Simulation summary

| Compound | Case | Method | Remark | Vertical level above valence band of orthorhombic Hf0.5Zr0.5O2 (charge 0 to -1) [eV] | Relaxation energy after the vertical transition (charge 0 to -1) [eV] | Vertical level above valence band of orthorhombic Hf0.5Zr0.5O2 (charge -1 to 0) [eV] | Relaxation energy after the vertical transition (charge -1 to 0) [eV] | Mass-weighted displacement ΔQ between the charge states (0/-1) [amu^½ Å] |
|---|---|---|---|---|---|---|---|---|
| H interstitial (H_i) near the interface, o-Hf0.5Zr0.5O2(100) on a-Al2O3 | within amorphous Al2O3, 3.5 Å off interface 1, attached to 1 O in charge state q = +1, to 2 Al in charge state q = -1 | HSE06 hybrid DFT | one site in one model; a metastable level; this method missed its lab check; includes rebonding | 5.22 | 2.72 | 0.52 | 1.98 | 4.2 |